formula; system; method; remark; stable net charge for a Fermi energy anywhere between the band edges of the MoS2 monolayer [e]
an O vacancy near the interface of amorphous Al2O3 on monolayer MoS2; 6.2 Å into the amorphous Al2O3 from interface 1, at a site bonded to 3 Al; HISS; "one site in one model; shallow levels aren't counted; a nearby site is lower; a lower state of another sort isn't counted; includes a wider rearrangement of the stack; a lower structure may be missing"; 2